| Crystal | System | Method | Remark | Result |
|---|---|---|---|---|
| Cl2 adsorbed on θ-TaN(0001), with a full layer of NH in the places of the next N | coverage 1.12 per nm², intact | r2SCAN+rVV10 | an idealized termination; at best metastable, as a reacted form is lower in r2SCAN+rVV10 | minimum H-bond length, surface N-H···Cl (H···acceptor distance) 2.41 Å; largest Cl-Cl bond length change upon adsorption 0.231 Å |
| EtOH adsorbed on GaN(10-10), with one F on each top Ga and one H on each top N | undissociated, 1.01 molecules/nm² | r2SCAN+rVV10 | - | minimum H-bond length, surface N-H···O (H···acceptor distance) 2.03 Å; largest change in C-O bond length on adsorption 0.015 Å |